{"formula": "SrCuZn(PO4)2", "sg": "P-1", "xc": "r²SCAN+U+rVV10", "remark": "the magnetic order is undecided", "largest atomic moment [μB]": 0.74, "magnetisation [T]": 0.00, "lead of parallel spins over the best other order [meV per magnetic atom]": 0.0}
{"formula": "triclinic Ba2Ag2VF12", "sg": "No. 2", "xc": "r²SCAN+U", "largest atomic moment [μB]": 0.73, "magnetisation [T]": 0.00, "lead of parallel spins over the best other order [meV per magnetic atom]": -28}
{"formula": "Mn6SiB2", "sg": "Immm", "xc": "r2SCAN", "largest atomic moment [μB]": 2.97, "magnetisation [T]": 0.00, "size of the spin polarisation at Fermi level [%]": 0.00, "lead of parallel spins over the best other order [meV per magnetic atom]": -86}
{"formula": "monoclinic Cu2VO5", "sg": "No. 14", "xc": "r²SCAN+U", "largest atomic moment [μB]": 0.66, "magnetisation [T]": 0.00, "lead of parallel spins over the best other order [meV per magnetic atom]": -9}
{"formula": "TiMn", "sg": "Pm-3m", "xc": "r2SCAN", "remark": "the magnetic order is undecided", "largest atomic moment [μB]": 2.53, "magnetisation [T]": 0.40, "size of the spin polarisation at Fermi level [%]": 76, "lead of parallel spins over the best other order [meV per magnetic atom]": 1}
{"formula": "cementite (Fe3C)", "sg": "Pnma", "observed": "saturation magnetisation = 1.5 T", "xc": "r2SCAN", "largest atomic moment [μB]": 2.45, "magnetisation [T]": 2.11, "size of the spin polarisation at Fermi level [%]": 42, "lead of parallel spins over the best other order [meV per magnetic atom]": 130}
{"formula": "Ti2NiB2", "sg": "Cmmm", "xc": "r2SCAN", "remark": "the magnetic order is undecided", "largest atomic moment [μB]": 0.25, "magnetisation [T]": 0.00, "size of the spin polarisation at Fermi level [%]": 0.00, "lead of parallel spins over the best other order [meV per magnetic atom]": -3}
{"formula": "tetragonal V3Se2", "sg": "No. 139", "xc": "r²SCAN+rVV10", "remark": "the magnetic order is undecided", "largest atomic moment [μB]": 1.54, "magnetisation [T]": 0.00, "size of the spin polarisation at Fermi level [%]": 0.00}